Calculated properties

dissociation of an isolated GaH(OH) molecule into Ga(OH) and H⁻ upon capture of a free electron
functional: CCSD(T)//ωB97X-D3(BJ)
remark: not checked against measurements
thermochemical threshold energy at 0 K: 0.29 eV

gas-phase dissociative electron attachment e⁻ + NMe2 → NMe + CH3⁻, parent molecule: dimethylaminyl radical
functional: ωB97M-V//ωB97X-D3(BJ)
remark: not checked against measurements
thermochemical threshold energy at 0 K: 3.03 eV